DFT results

formula	case	theory	result
isolated neutral Ni–Re atom pair	energetically lowest electronic state obtained	scalar-relativistic r2SCAN	E(next) − E(lowest) for the electron configurations found at R = 0.35 Å 0.83 eV; E(next) − E(lowest) for the electron configurations found at R = 0.4 Å 0.49 eV; E(next) − E(lowest) for the electron configurations found at R = 0.45 Å 0.11 eV; E(next) − E(lowest) for the electron configurations found at R = 0.5 Å 0.49 eV; E(next) − E(lowest) for the electron configurations found at R = 0.7 Å 0.52 eV; E(next) − E(lowest) for the electron configurations found at R = 0.8 Å 0.48 eV
isolated neutral O–Ag atom pair	energetically lowest electronic state obtained	scalar-relativistic r2SCAN	E(next) − E(lowest) for the electron configurations found at R = 1.6 Å 0.54 eV; E(next) − E(lowest) for the electron configurations found at R = 1.8 Å 0.91 eV
an isolated pair of neutral Sr and Ir atoms	lowest electronic state found	scalar-relativistic r2SCAN	E(next) − E(lowest) for the electron configurations found at R = 0.35 Å 0.17 eV; E(next) − E(lowest) for the electron configurations found at R = 0.4 Å 0.95 eV; E(next) − E(lowest) for the electron configurations found at R = 0.45 Å 0.59 eV; E(next) − E(lowest) for the electron configurations found at R = 0.5 Å 0.26 eV; E(next) − E(lowest) for the electron configurations found at R = 0.6 Å 0.60 eV; E(next) − E(lowest) for the electron configurations found at R = 0.7 Å 0.85 eV
isolated neutral Fe–Lu atom pair	energetically lowest electronic state obtained	scalar-relativistic r2SCAN	E(next) − E(lowest) for the electron configurations found at R = 0.3 Å 0.42 eV; E(next) − E(lowest) for the electron configurations found at R = 0.35 Å 0.79 eV; E(next) − E(lowest) for the electron configurations found at R = 0.4 Å 0.58 eV; E(next) − E(lowest) for the electron configurations found at R = 0.45 Å 0.44 eV; E(next) − E(lowest) for the electron configurations found at R = 0.5 Å 0.22 eV; E(next) − E(lowest) for the electron configurations found at R = 0.6 Å 0.48 eV
an isolated pair of neutral Cr atoms	lowest electronic state found	scalar-relativistic r2SCAN	E(next) − E(lowest) for the electron configurations found at R = 0.2 Å 0.18 eV; E(next) − E(lowest) for the electron configurations found at R = 0.35 Å 0.17 eV; E(next) − E(lowest) for the electron configurations found at R = 0.4 Å 0.54 eV; E(next) − E(lowest) for the electron configurations found at R = 0.5 Å 0.05 eV; E(next) − E(lowest) for the electron configurations found at R = 1.2 Å 0.96 eV; E(next) − E(lowest) for the electron configurations found at R = 1.3 Å 1 eV
isolated neutral Sc–In atom pair	energetically lowest electronic state obtained	scalar-relativistic r2SCAN	E(next) − E(lowest) for the electron configurations found at R = 0.35 Å 0.22 eV; E(next) − E(lowest) for the electron configurations found at R = 0.4 Å 0.08 eV; E(next) − E(lowest) for the electron configurations found at R = 0.45 Å 0.65 eV; E(next) − E(lowest) for the electron configurations found at R = 0.5 Å 0.97 eV; E(next) − E(lowest) for the electron configurations found at R = 0.6 Å 0.16 eV; E(next) − E(lowest) for the electron configurations found at R = 0.9 Å 0.99 eV
isolated neutral Mn–Pt atom pair	energetically lowest electronic state obtained	scalar-relativistic r2SCAN	E(next) − E(lowest) for the electron configurations found at R = 0.3 Å 0.46 eV; E(next) − E(lowest) for the electron configurations found at R = 0.35 Å 0.60 eV; E(next) − E(lowest) for the electron configurations found at R = 0.4 Å 0.43 eV; E(next) − E(lowest) for the electron configurations found at R = 0.45 Å 0.71 eV; E(next) − E(lowest) for the electron configurations found at R = 0.5 Å 0.78 eV; E(next) − E(lowest) for the electron configurations found at R = 0.6 Å 0.56 eV
isolated neutral Ca–Hf atom pair	energetically lowest electronic state obtained	scalar-relativistic r2SCAN	E(next) − E(lowest) for the electron configurations found at R = 0.9 Å 0.35 eV; E(next) − E(lowest) for the electron configurations found at R = 1 Å 0.65 eV; E(next) − E(lowest) for the electron configurations found at R = 1.1 Å 0.01 eV; E(next) − E(lowest) for the electron configurations found at R = 1.2 Å 0.69 eV; E(next) − E(lowest) for the electron configurations found at R = 1.3 Å 0.75 eV; E(next) − E(lowest) for the electron configurations found at R = 1.4 Å 0.74 eV
isolated neutral F–Zn atom pair	energetically lowest electronic state obtained	scalar-relativistic r2SCAN	E(next) − E(lowest) for the electron configurations found at R = 0.15 Å 0.33 eV; E(next) − E(lowest) for the electron configurations found at R = 0.2 Å 0.80 eV; E(next) − E(lowest) for the electron configurations found at R = 0.25 Å 0.88 eV; E(next) − E(lowest) for the electron configurations found at R = 0.6 Å 0.87 eV; E(next) − E(lowest) for the electron configurations found at R = 0.7 Å 0.03 eV
isolated neutral Cd–La atom pair	energetically lowest electronic state obtained	scalar-relativistic r2SCAN	E(next) − E(lowest) for the electron configurations found at R = 0.9 Å 0.07 eV; E(next) − E(lowest) for the electron configurations found at R = 1 Å 0.10 eV; E(next) − E(lowest) for the electron configurations found at R = 1.1 Å 0.41 eV; E(next) − E(lowest) for the electron configurations found at R = 1.2 Å 0.57 eV; E(next) − E(lowest) for the electron configurations found at R = 1.3 Å 0.45 eV; E(next) − E(lowest) for the electron configurations found at R = 1.4 Å 0.20 eV
isolated neutral V–La atom pair	energetically lowest electronic state obtained	scalar-relativistic r2SCAN	E(next) − E(lowest) for the electron configurations found at R = 1.1 Å 0.29 eV; E(next) − E(lowest) for the electron configurations found at R = 1.2 Å 0.43 eV; E(next) − E(lowest) for the electron configurations found at R = 1.3 Å 0.34 eV; E(next) − E(lowest) for the electron configurations found at R = 1.4 Å 0.58 eV; E(next) − E(lowest) for the electron configurations found at R = 1.5 Å 0.55 eV; E(next) − E(lowest) for the electron configurations found at R = 1.6 Å 0.53 eV
isolated neutral Na–Si atom pair	energetically lowest electronic state obtained	scalar-relativistic r2SCAN	E(next) − E(lowest) for the electron configurations found at R = 1.3 Å 0.08 eV; E(next) − E(lowest) for the electron configurations found at R = 1.4 Å 0.15 eV; E(next) − E(lowest) for the electron configurations found at R = 1.5 Å 0.30 eV; E(next) − E(lowest) for the electron configurations found at R = 1.6 Å 0.50 eV; E(next) − E(lowest) for the electron configurations found at R = 2.4 Å 0.97 eV
isolated neutral C–V atom pair	energetically lowest electronic state obtained	scalar-relativistic r2SCAN	E(next) − E(lowest) for the electron configurations found at R = 0.1 Å 0.21 eV; E(next) − E(lowest) for the electron configurations found at R = 0.125 Å 0.55 eV; E(next) − E(lowest) for the electron configurations found at R = 0.15 Å 0.98 eV; E(next) − E(lowest) for the electron configurations found at R = 0.45 Å 0.62 eV; E(next) − E(lowest) for the electron configurations found at R = 0.5 Å 0.11 eV; E(next) − E(lowest) for the electron configurations found at R = 0.6 Å 0.86 eV
isolated neutral Cl–Cd atom pair	energetically lowest electronic state obtained	scalar-relativistic r2SCAN	E(next) − E(lowest) for the electron configurations found at R = 0.4 Å 0.15 eV; E(next) − E(lowest) for the electron configurations found at R = 0.5 Å 0.86 eV; E(next) − E(lowest) for the electron configurations found at R = 0.6 Å 0.03 eV
isolated neutral Sr–Te atom pair	energetically lowest electronic state obtained	scalar-relativistic r2SCAN	E(next) − E(lowest) for the electron configurations found at R = 0.3 Å 0.30 eV; E(next) − E(lowest) for the electron configurations found at R = 0.35 Å 0.75 eV; E(next) − E(lowest) for the electron configurations found at R = 0.4 Å 0.47 eV; E(next) − E(lowest) for the electron configurations found at R = 0.5 Å 0.52 eV; E(next) − E(lowest) for the electron configurations found at R = 0.6 Å 0.48 eV; E(next) − E(lowest) for the electron configurations found at R = 0.7 Å 0.82 eV
an isolated pair of neutral Ar and Ba atoms	lowest electronic state found	scalar-relativistic r2SCAN	E(next) − E(lowest) for the electron configurations found at R = 0.25 Å 0.53 eV; E(next) − E(lowest) for the electron configurations found at R = 0.3 Å 0.17 eV; E(next) − E(lowest) for the electron configurations found at R = 0.4 Å 0.42 eV; E(next) − E(lowest) for the electron configurations found at R = 0.9 Å 0.70 eV; E(next) − E(lowest) for the electron configurations found at R = 1 Å 0.01 eV; E(next) − E(lowest) for the electron configurations found at R = 1.1 Å 0.37 eV
isolated neutral Li–Ni atom pair	energetically lowest electronic state obtained	scalar-relativistic r2SCAN	E(next) − E(lowest) for the electron configurations found at R = 1.6 Å 0.53 eV; E(next) − E(lowest) for the electron configurations found at R = 1.8 Å 0.46 eV
isolated neutral La–Bi atom pair	energetically lowest electronic state obtained	scalar-relativistic r2SCAN	E(next) − E(lowest) for the electron configurations found at R = 1.6 Å 0.21 eV; E(next) − E(lowest) for the electron configurations found at R = 1.8 Å 0.44 eV; E(next) − E(lowest) for the electron configurations found at R = 2 Å 0.39 eV; E(next) − E(lowest) for the electron configurations found at R = 2.2 Å 0.02 eV; E(next) − E(lowest) for the electron configurations found at R = 2.4 Å 0.31 eV; E(next) − E(lowest) for the electron configurations found at R = 2.6 Å 0.49 eV
isolated neutral P–Lu atom pair	energetically lowest electronic state obtained	scalar-relativistic r2SCAN	E(next) − E(lowest) for the electron configurations found at R = 0.9 Å 0.57 eV; E(next) − E(lowest) for the electron configurations found at R = 1 Å 0.45 eV; E(next) − E(lowest) for the electron configurations found at R = 1.1 Å 0.70 eV; E(next) − E(lowest) for the electron configurations found at R = 1.2 Å 0.10 eV; E(next) − E(lowest) for the electron configurations found at R = 1.3 Å 0.34 eV; E(next) − E(lowest) for the electron configurations found at R = 1.4 Å 0.28 eV
isolated neutral Se–Re atom pair	energetically lowest electronic state obtained	scalar-relativistic r2SCAN	E(next) − E(lowest) for the electron configurations found at R = 0.35 Å 0.61 eV; E(next) − E(lowest) for the electron configurations found at R = 0.4 Å 0.35 eV; E(next) − E(lowest) for the electron configurations found at R = 0.5 Å 0.41 eV; E(next) − E(lowest) for the electron configurations found at R = 0.9 Å 0.98 eV; E(next) − E(lowest) for the electron configurations found at R = 1 Å 0.77 eV; E(next) − E(lowest) for the electron configurations found at R = 1.1 Å 0.90 eV
isolated neutral Te–Ba atom pair	energetically lowest electronic state obtained	scalar-relativistic r2SCAN	E(next) − E(lowest) for the electron configurations found at R = 0.35 Å 0.31 eV; E(next) − E(lowest) for the electron configurations found at R = 0.6 Å 0.53 eV; E(next) − E(lowest) for the electron configurations found at R = 0.7 Å 0.70 eV; E(next) − E(lowest) for the electron configurations found at R = 0.8 Å 0.42 eV; E(next) − E(lowest) for the electron configurations found at R = 0.9 Å 0.22 eV; E(next) − E(lowest) for the electron configurations found at R = 1 Å 0.51 eV
isolated neutral Li–Ca atom pair	energetically lowest electronic state obtained	scalar-relativistic r2SCAN	E(next) − E(lowest) for the electron configurations found at R = 1.6 Å 0.07 eV; E(next) − E(lowest) for the electron configurations found at R = 1.8 Å 0.12 eV; E(next) − E(lowest) for the electron configurations found at R = 2 Å 0.37 eV; E(next) − E(lowest) for the electron configurations found at R = 2.2 Å 0.59 eV; E(next) − E(lowest) for the electron configurations found at R = 2.4 Å 0.23 eV; E(next) − E(lowest) for the electron configurations found at R = 2.6 Å 0.04 eV
isolated neutral S–Co atom pair	energetically lowest electronic state obtained	scalar-relativistic r2SCAN	E(next) − E(lowest) for the electron configurations found at R = 0.35 Å 0.69 eV; E(next) − E(lowest) for the electron configurations found at R = 0.4 Å 0.98 eV; E(next) − E(lowest) for the electron configurations found at R = 0.7 Å 0.94 eV; E(next) − E(lowest) for the electron configurations found at R = 0.8 Å 0.95 eV; E(next) − E(lowest) for the electron configurations found at R = 0.9 Å 0.27 eV; E(next) − E(lowest) for the electron configurations found at R = 1 Å 0.70 eV
isolated neutral He–Ru atom pair	energetically lowest electronic state obtained	scalar-relativistic r2SCAN	E(next) − E(lowest) for the electron configurations found at R = 1.5 Å 0.32 eV; E(next) − E(lowest) for the electron configurations found at R = 1.6 Å 0.06 eV; E(next) − E(lowest) for the electron configurations found at R = 1.8 Å 0.01 eV; E(next) − E(lowest) for the electron configurations found at R = 2 Å 0.07 eV; E(next) − E(lowest) for the electron configurations found at R = 2.2 Å 0.12 eV; E(next) − E(lowest) for the electron configurations found at R = 2.4 Å 0.08 eV
isolated neutral Lu–Pt atom pair	energetically lowest electronic state obtained	scalar-relativistic r2SCAN	E(next) − E(lowest) for the electron configurations found at R = 1.1 Å 0.31 eV; E(next) − E(lowest) for the electron configurations found at R = 1.2 Å 0.26 eV; E(next) − E(lowest) for the electron configurations found at R = 1.4 Å 0.27 eV; E(next) − E(lowest) for the electron configurations found at R = 1.5 Å 0.54 eV; E(next) − E(lowest) for the electron configurations found at R = 1.6 Å 0.79 eV
isolated neutral H–Ir atom pair	energetically lowest electronic state obtained	scalar-relativistic r2SCAN	E(next) − E(lowest) for the electron configurations found at R = 0.3 Å 0.75 eV; E(next) − E(lowest) for the electron configurations found at R = 0.35 Å 0.20 eV; E(next) − E(lowest) for the electron configurations found at R = 0.4 Å 0.43 eV; E(next) − E(lowest) for the electron configurations found at R = 0.45 Å 0.25 eV; E(next) − E(lowest) for the electron configurations found at R = 0.5 Å 0.11 eV; E(next) − E(lowest) for the electron configurations found at R = 0.6 Å 0.05 eV
isolated neutral Cl–Zr atom pair	energetically lowest electronic state obtained	scalar-relativistic r2SCAN	E(next) − E(lowest) for the electron configurations found at R = 1.6 Å 0.25 eV; E(next) − E(lowest) for the electron configurations found at R = 1.8 Å 0.09 eV; E(next) − E(lowest) for the electron configurations found at R = 2 Å 0.11 eV
isolated neutral Al–Rb atom pair	energetically lowest electronic state obtained	scalar-relativistic r2SCAN	E(next) − E(lowest) for the electron configurations found at R = 0.7 Å 0.58 eV; E(next) − E(lowest) for the electron configurations found at R = 0.8 Å 0.30 eV; E(next) − E(lowest) for the electron configurations found at R = 0.9 Å 0.09 eV; E(next) − E(lowest) for the electron configurations found at R = 1 Å 0.18 eV; E(next) − E(lowest) for the electron configurations found at R = 1.1 Å 0.86 eV; E(next) − E(lowest) for the electron configurations found at R = 2.4 Å 0.70 eV
isolated neutral S–Hg atom pair	energetically lowest electronic state obtained	scalar-relativistic r2SCAN	E(next) − E(lowest) for the electron configurations found at R = 0.7 Å 0.14 eV; E(next) − E(lowest) for the electron configurations found at R = 2 Å 0.75 eV; E(next) − E(lowest) for the electron configurations found at R = 2.2 Å 0.22 eV; E(next) − E(lowest) for the electron configurations found at R = 2.4 Å 0.24 eV
isolated neutral Ge–Ru atom pair	energetically lowest electronic state obtained	scalar-relativistic r2SCAN	E(next) − E(lowest) for the electron configurations found at R = 0.9 Å 0.39 eV; E(next) − E(lowest) for the electron configurations found at R = 1 Å 0.29 eV; E(next) − E(lowest) for the electron configurations found at R = 1.1 Å 0.63 eV; E(next) − E(lowest) for the electron configurations found at R = 1.2 Å 0.40 eV; E(next) − E(lowest) for the electron configurations found at R = 1.3 Å 0.74 eV; E(next) − E(lowest) for the electron configurations found at R = 1.4 Å 0.50 eV
isolated neutral Hf–Ir atom pair	energetically lowest electronic state obtained	scalar-relativistic r2SCAN	E(next) − E(lowest) for the electron configurations found at R = 0.45 Å 0.59 eV; E(next) − E(lowest) for the electron configurations found at R = 0.5 Å 0.11 eV; E(next) − E(lowest) for the electron configurations found at R = 0.6 Å 0.75 eV; E(next) − E(lowest) for the electron configurations found at R = 0.7 Å 0.80 eV; E(next) − E(lowest) for the electron configurations found at R = 0.8 Å 0.65 eV; E(next) − E(lowest) for the electron configurations found at R = 0.9 Å 0.15 eV
isolated neutral Al–V atom pair	energetically lowest electronic state obtained	scalar-relativistic r2SCAN	E(next) − E(lowest) for the electron configurations found at R = 1.1 Å 0.34 eV; E(next) − E(lowest) for the electron configurations found at R = 1.2 Å 0.03 eV; E(next) − E(lowest) for the electron configurations found at R = 1.3 Å 0.28 eV; E(next) − E(lowest) for the electron configurations found at R = 1.4 Å 0.47 eV; E(next) − E(lowest) for the electron configurations found at R = 1.5 Å 0.36 eV; E(next) − E(lowest) for the electron configurations found at R = 1.6 Å 0.13 eV